DFT results

Calculations on a (0001)-oriented surface of FeCo3Ni3 intermetallic (P6_3/m, hexagonal) (10.0 Å thick) with r²SCAN (remark: doubtful) yield a density of states N(E) averaged over approximately E_F ± 0.2 eV of 0.573 states/eV per atom and a spin polarization near E_F of -64.13 %.

With GGA-PBEsol, we obtain for Au4Ag3Cd2 intermetallic (C2/m, monoclinic) a bulk modulus B_0 of 132 GPa.

Calculations on the (010) surface of SrAgBiSe3 (P21/m) (4.2 Å film) with HSE yield a CBM depth below vacuum of 3.2 eV.

Calculations on a neutral Sb interstitial in BaIn4Sb2 (C2/m) (28-atom cell) with BEEF-vdW yield a density of states N(E) averaged over approximately E_F ± 0.4 eV of 0.367 states/eV per atom.

With optB88-vdW, we obtain for RbK5AsBi (P-6m2, hexagonal) a density of states N(E) averaged over approximately E_F ± 0.4 eV of 0.804 states/eV per atom.

Calculations on FrCrSe2 (R3m) with HSE12s yield a calculated VBM–CBM gap of 1.5 eV.

Calculations on Sr5Au2Ga intermetallic (Fmmm, orthorhombic) with HSE yield a density of states N(E) averaged over approximately E_F ± 0.4 eV of 0.610 states/eV per atom.

Calculations on P on the O site (3-fold site) in fergusonite gadolinium niobate (1 out of 16) with r²SCAN yield a maximum local spin moment of 6.786 μ_B.

With GGA-PBEsol, we obtain for Si on the Ge site in HgGeSb2 (I-42d, tetragonal) (1 out of 10) a ΔE_sub of 0.1 eV.

With PET-OMat-S (machine-learned potential), we obtain for Ca on the Ba site (next to 3 O) in Ba6IrO2 (barium iridium oxide) (C2/m, monoclinic) (1 out of 18) a ΔE_sub of -0.2 eV.

With r2SCAN+D3(BJ), we obtain for a sheet of HBiSe2O6 a calculated max. energy gap near E_F of 4.312 eV and a calculated energy of the lowest unoccupied state relative to the highest occupied state of 4.312 eV.

With GGA-PBEsol, we obtain for a neutral Ba vacancy defect in Pd6Ba2SiP (R-3m, rhombohedral) (30-atom supercell) a density of states N(E) averaged over approximately E_F ± 0.4 eV of 0.354 states/eV per atom.